tetragonal YCuMnGe2 (I-4m2), -1.5% uniaxial deformation along [110] / DFT (PBEsol) / volume: 16.5 Å³ per atom
hexagonal LuCuSn (P6_3/mmc) / BEEF-vdW / volume: 21.2 Å³ per atom
trigonal MgZn2S3 (P3m1), +1% (0001) biaxial strain / DFT (r2SCAN) / volume: 20.8 Å³ per atom
AlInSe2 (Cm) / DFT (r2SCAN) / volume: 23.4 Å³ per atom
monoclinic Mg2HgZnTe3S (Cm) / DFT (PBEsol) / volume: 29.3 Å³ per atom
rhombohedral ordered CaS0.5Se0.5 (R-3m) / DFT (PBEsol) / volume: 23.8 Å³ per atom
ZnCd4Se5 (R3m) / PET-MAD-S 1.6 (machine-learned potential) / volume: 27.6 Å³ per atom
monoclinic In3GaP2Sb2 (Cm), under 3 GPa pressure / SG4 / volume: 26.7 Å³ per atom
zinc-blende BeS (F-43m) / DFT (PBEsol) / volume: 14.1 Å³ per atom
tetragonal Ti2Rh (I4/mmm), -1.2% (001) biaxial strain / SG4 / volume: 14.7 Å³ per atom
ScZr4Al (Cmmm) / DFT (PBEsol) / volume: 21.1 Å³ per atom
SrSn5 (P6/mmm) / rev-vdW-DF2 / volume: 30.2 Å³ per atom